Simulation summary

Formula; Space group; Functional; Net moment [μB per atom]
orthorhombic InTe; Cmc2_1, orthorhombic; r²SCAN; 0.00
orthorhombic Y2SeS2; Immm, orthorhombic; r²SCAN; 0.00
orthorhombic MgSrH2F2; Cmc2_1, orthorhombic; optB86b-vdW; 0.00
tetragonal HgSr2Na2; P4/nmm, tetragonal; r²SCAN; 0.00
rhombohedral LaBaF5; R3m, rhombohedral; r²SCAN; 0.00
gamma-MnS; P6_3mc, hexagonal; r2SCAN+rVV10; 0.00
trigonal Cu2Pt4Rh3; P-3m1, trigonal; GGA-PBEsol; 0.00
orthorhombic RuYB2; Pnma, orthorhombic; r²SCAN; 0.00
VSiAs; P4/nmm; r²SCAN; 0.00
tetragonal Cs2Cl3; P4_2/mnm, tetragonal; r2SCAN+rVV10; 0.00
La2Cu2Br; P-6m2; r²SCAN; 0.00
ZrV2O7; Pa-3; HSE; 0.00
monoclinic Cd2P3I; C2/c, monoclinic; r2SCAN+rVV10; 0.00
monoclinic ZrCl4; P2_1/c, monoclinic; r2SCAN+D4; 0.00
tetragonal Zr3Lu7Sb7; P4/nmm, tetragonal; r2SCAN+rVV10; 0.00
hexagonal HCl; P6_3/m, hexagonal; r2SCAN+rVV10; 0.00
Sn2SiF8; C2; r2SCAN+rVV10; 0.00
trigonal LuLaCs2S4; P-3m1, trigonal; r2SCAN+rVV10; 0.00
hexagonal ordered Sn0.5Ge0.5; P6_3mc, hexagonal; HSE06+D3; 0.00
orthorhombic ordered Cs0.75Na0.25Ge; Cmcm, orthorhombic; r²SCAN; 0.00
orthorhombic In3CuS5; C222, orthorhombic; HSE06+D3; 0.00
orthorhombic ordered Mg0.75Cd0.25O; Cmmm, orthorhombic; HSE; 0.00
trigonal Sn3BaSb2; P-3m1, trigonal; r2SCAN+rVV10; 0.00
RbLaO2; R-3m; HSE; 0.00
triclinic PbK2O2; P-1, triclinic; r2SCAN+rVV10; 0.00
cubic ordered Sn0.75Si0.25; F-43m, cubic; r²SCAN; 0.00
ThNiC2; Amm2; r²SCAN; 0.00
(NO2)ClF4; I4/mcm; r2SCAN+D4; 0.00
hexagonal NbTlS2; P6_3/mmc, hexagonal; r²SCAN; 0.00
TaMoSe2S2; P-6m2; rev-vdW-DF2; 0.00
monoclinic Sn4Hg6Na3F23; Cm, monoclinic; r²SCAN; 0.00
trigonal Nb2CaO6; P-3, trigonal; r²SCAN; 0.00